gas-phase reaction SiH3(NSi2H6) → SiH(NSi2H6) + H2, NSi2H6: disilylamido; ωB97M-V//PBE0-D3(BJ); reaction enthalpy at 298 K: 171.1 kJ/mol; Gibbs free energy of reaction at 298 K and 1 bar: 136 kJ/mol; Gibbs free energy of reaction at 500 K and 1 bar: 109 kJ/mol; Gibbs free energy of reaction at 700 K and 1 bar: 82 kJ/mol
C₂H₂* dissociation to CHC* + H* over Si-terminated TiSi(210) (lattice constants b < c < a); optB88-vdW//rev-vdW-DF2 (remark: the same calculation in rev-vdW-DF2 missed its lab check); E_a from the adsorbed reactant: 1.38 eV; transition-state energy relative to the gas-phase reactant: -1.08 eV
amorphous InGaZnO4, Zn atom (bonded to 4 O; 2.99 Å from the defect) at an O vacancy holding one H (charge +1; as H on metal; the missing O was bonded to 2 In, 1 Ga and 1 Zn; nearest metals Ga at 1.7 Å, In at 2.4 Å, Zn at 2.6 Å, In at 2.8 Å and Zn at 3.2 Å); r2SCAN meta-GGA (remark: not checked against measurements; a learned potential made the glass; without the cell's charged background, about 0.2 eV higher per unit of positive charge; with the core hole its sign may differ); Zn 1s binding energy shift in the initial-state approximation, relative to the Zn mean in the pristine film: -0.20 eV; initial-state zinc 1s core-electron binding energy minus that of the same atom without the defect: 0.01 eV
neutral Mn atom interacting with a neutral Rh atom in vacuum, lowest electronic state found, relative to the separate atoms; scalar-relativistic PBE0 (remark: not checked against measurements); V(r = 0.25 Å): 11401.4 eV; V(r = 0.3 Å): 7355.7 eV; V(r = 0.35 Å): 4933.5 eV; V(r = 0.4 Å): 3436.9 eV; V(r = 0.45 Å): 2457.6 eV; V(r = 0.5 Å): 1804.5 eV
amorphous In-Ga oxide (In:Ga = 1:1), O atom (neighbours Ga at 1.87 Å (which has 5 O), Ga at 1.89 Å (5 O), In at 2.07 Å (5 O); 3.64 Å from the defect) at an O vacancy (charge +2; the missing O was bonded to 3 In; nearest metals In at 1.9 Å, In at 2.3 Å, In at 2.4 Å, In at 3.1 Å and Ga at 3.2 Å), 1 eV broadening, energy scale calibrated to ZnO's measured peak; LAK with a full core hole on r2SCAN geometries (remark: such values missed their lab check; a learned potential made the glass); onset energy of the oxygen K-edge NEXAFS spectrum at the 0.25 Mb level: 532.02 eV; center of mass of the O K-edge XAS spectrum between 528 and 548 eV: 538.95 eV; O K-edge XANES peak energy (peak 1 of 2): 534.2 eV; O K-edge XAS peak position (peak 2 of 2): 541.2 eV
H impurity at the Σ9 (221)[11̄0] symmetric tilt grain boundary in face-centered cubic Rh, one solute atom per 0.87 nm²; RPBE (remark: only its sign in r2SCAN was checked against measurements); Rice-Wang ΔW_sep per solute, most favorable free-surface site on either side of the fracture (< 0 embrittling): -0.50 eV
AlTiN₂ [I4₁/amd], Auᵢ diffusion, an ordered alloy; RPBE on r2SCAN geometries (remark: not checked against measurements); migration energy along [100]: 1.65 eV; 3D migration barrier: 1.96 eV; E_sol of Au at the highest saddle point (μ_Au = E_bulk): 12.78 eV
Si–Si bond scission by aqueous HF₂⁻ in Si(GeH₃)₂(OH)-SiH₃ (SiGe cluster model), 3 further explicit waters, etchant at 1 mol/L, associative path; r2SCAN-D4/SMD//B3LYP-D4 (remark: this method missed its lab check); effective activation Gibbs energy at 25 °C (maximum rise above the lowest preceding minimum, reactants included): 75.3 kJ/mol; log10 of the Eyring rate constant per bond (s⁻¹) at 25 °C and 1 M etchant: -0.4
alpha-Al2O3 [R-3c], P on O's site, charge 0, spin 1/2, about C2 symmetry, nucleus: P with 4 Al at 2.12 to 2.24 Å, part of the defect and with the most spin; HSE06 hybrid DFT (remark: the isotropic part lacks core polarization); ³¹P principal hyperfine coupling constant (smallest in magnitude): -167 MHz; middle principal phosphorus-31 HFC value by magnitude: -169 MHz; largest-magnitude principal value of the ³¹P hyperfine tensor: 640 MHz
clean W(110) surface, tetrakis(dimethylamido)hafnium adsorbed on a full inhibitor layer of benzaldehyde (bound by benzaldehyde → C7H5O* + ½ H2; 2.0 per nm²), 1.48 nm² cell, gas at 10 Pa; transition-state theory on rev-vdW-DF2//r2SCAN+rVV10 (remark: not checked against measurements; with estimated vibrations); log10 θ_eq of the intact molecule at 250 °C, neglecting reactions: -12.3
HF-assisted hydrolysis of the Si–H bond of the silicon cluster model Si(SiH₃)₃-H in aqueous solution, 3 further explicit waters, etchant at 1 mol/L, associative path; ωB97M-V/SMD//B3LYP-D4 (remark: this method missed its lab check); effective activation Gibbs energy at 25 °C (maximum rise above the lowest preceding minimum, reactants included): 140.7 kJ/mol; log10 of the Eyring rate constant per bond (s⁻¹) at 25 °C and 1 M etchant: -11.9; log_10 of the per-bond second-order Eyring rate constant (M⁻¹ s⁻¹) at 25 °C in the dilute limit: -11.9
amorphous Si3N4 with 4.3 NH2 and 4.3 NH per nm², (cyclopentadienyl)tris(dimethylamido)hafnium adsorbed on a full inhibitor layer of butylamine (bound by BuNH2 → C4H11N*; 1.7 per nm²), less one molecule per cell,, 1.16 nm² cell, gas at 10 Pa; transition-state theory on optB88-vdW//r2SCAN+rVV10 (remark: not checked against measurements; one patch of a glass that a learned potential made; the slab has a lower form; with estimated vibrations); log10 θ_eq of the intact molecule at 250 °C, neglecting reactions: -2.1
p(2×1)-O/Mo(110) (0.5 ML, threefold hollow), C atom (bonded to 3 H and N; one of 4 alike) of intact adsorbed SiMe2(NMe2)2, coverage 0.89 per nm²; RPBE ΔSCF on r2SCAN+rVV10 geometries (remark: its lab check passed, but had no case like this); C 1s core-electron binding energy (CEBE) from E_F on a scale anchored to one measured line: 285.32 eV
clean RuAl(110) slab, O atom (in OH; bonded to H, and to Al and 2 Ru of the surface; one of 2 alike) of reacted H2O2 (split into 2 × OH (on Al and Ru)), coverage 1.00 per nm²; r2SCAN ΔSCF on r2SCAN+rVV10 geometries (remark: not checked against measurements; other products may be lower); O 1s core-level shift (CLS) referenced to gas-phase H₂O₂ (O bonded to H and O) after addition of the adsorbate-free substrate's work function: -3.84 eV; initial-state part of the O 1s shift (relative to O bonded to H and O in gaseous H2O2, after adding the adsorbate-free surface's work function): 0.25 eV; final-state (screening) part of the O 1s shift (relative to O bonded to H and O in gaseous H2O2, after adding the adsorbate-free surface's work function): -4.09 eV
*Al(CH₃CH(CH₂)CH₃)3F → *Al(CH₃CH(CH₂)CH₃)2F + *CH₃CH(CH₂)CH₃ on Al₃Ta(110) (Al-terminated); harmonic transition-state theory on RPBE//rev-vdW-DF2 (remark: the barrier may be too low, as DFT didn't follow the whole path); log₁₀ of the forward rate constant k_f (s⁻¹) at 200 °C: 6.2; log₁₀ of the forward rate constant k_f (s⁻¹) at 300 °C: 7.3; log₁₀ of the forward rate constant k_f (s⁻¹) at 400 °C: 8.1; log10 k_b (s⁻¹ per site, unit coverages) at 300 °C: 4.1
CHCH(O)CHC* + O* → CCHCH(C)O* + OH* on Ir(111); harmonic transition-state theory on RPBE//rev-vdW-DF2 (remark: a much lower path may exist); log10 k_fwd (s⁻¹ per site, unit coverages) at 200 °C: -0.8; log10 k_fwd (s⁻¹ per site, unit coverages) at 300 °C: 1.7; log10 k_fwd (s⁻¹ per site, unit coverages) at 400 °C: 3.5; log10 k_b (s⁻¹ per site, unit coverages) at 300 °C: 3.4
gaseous LiH, name: lithium hydride; B2GP-PLYP-D3(BJ)//ωB97X-D3(BJ) (remark: not checked against measurements); IP_vert: 7.97 eV; IE_ad (cation made up of loosely associated fragments): 7.61 eV; vertical electron affinity EA_v: 0.28 eV
SiHF* → SiF* + H* step on the Si-terminated RhSi(011) slab (MnP prototype, axes b < a < c); harmonic transition-state theory on r2SCAN+rVV10//rev-vdW-DF2 (remark: the same calculation in rev-vdW-DF2 missed its lab check on barriers); log₁₀ of the forward rate constant k_f (s⁻¹) at 200 °C: 8.0; log₁₀ of the forward rate constant k_f (s⁻¹) at 300 °C: 8.8; log₁₀ of the forward rate constant k_f (s⁻¹) at 400 °C: 9.3; log10 k_b (s⁻¹ per site, unit coverages) at 300 °C: 9.5
TiN (100), bare, RuO4 adsorbed on a full inhibitor layer of benzotriazole (bound by benzotriazole → C6H4N3* + ½ H2; 5.0 per nm²), less one molecule per cell,, 1.78 nm² cell; transition-state theory on optB88-vdW//r2SCAN+rVV10 (remark: not checked against measurements; it binds more strongly between the inhibitors; the adsorbed precursor is ionized, so this holds only at about one per cell; with estimated vibrations); Arrhenius activation energy for molecular desorption (250 °C): 0.60 eV; log10 of the rate coefficient for molecular desorption in s⁻¹ at 150 °C: 8.3; log10 of the rate coefficient for molecular desorption in s⁻¹ at 250 °C: 9.7; log10 of the rate coefficient for molecular desorption in s⁻¹ at 350 °C: 10.6
gaseous NiH, name: nickel monohydride; CCSD(T)//ωB97X-D3(BJ) (remark: not checked against measurements; a ground state's spin is unsure); adiabatic EA: 0.43 eV; vertical detachment energy of the anion: 0.52 eV
vacant O site near the boundary between non-crystalline HfO₂ and non-crystalline Al₂O₃, 4.2 Å into the amorphous Al2O3 from interface 2, at a site bonded to 3 Al; r2SCAN meta-GGA (remark: one site in one model; shallow levels aren't counted; a nearby site is lower; a lower state of another sort isn't counted; a lower structure may be missing); equilibrium charge state for E_F = E_VBM of a-HfO₂: 2 e; charge state of lowest formation energy at the conduction band minimum of amorphous HfO₂: 0.00 e
CoSi₂ [Fm3̄m], unsupported 1.24-nm-thick nanosheet with (100) faces, made, 9 atomic layers, both faces Si-terminated, with 7.1 H atoms/nm² adsorbed in an ordered layer on the top face; PBEsol on rescaled r2SCAN geometries (remark: this method missed its lab check on elements' work functions); work function Φ averaged over both faces: 4.73 eV
nitrogen substituting for oxygen in amorphous indium gallium zinc oxide (In:Ga:Zn = 4:2:3), charge -1, as a nitride ion, with N bonded to In at 2.09 Å, In at 2.10 Å, In at 2.14 Å, Zn at 2.23 Å; r2SCAN meta-GGA (remark: a learned potential made the glass); wavenumber of the highest harmonic normal mode of the defect in a frozen host: 617 1/cm; net charge on that N (Bader partitioning): -1.50 e
GaN [P6₃mc], (101̄0) inversion domain boundary with the IDB* structure, under 2% tensile biaxial strain in the plane, repeated every 30 Å; r2SCAN meta-GGA (remark: not checked against measurements); calculated E_g without the fault: 2.018 eV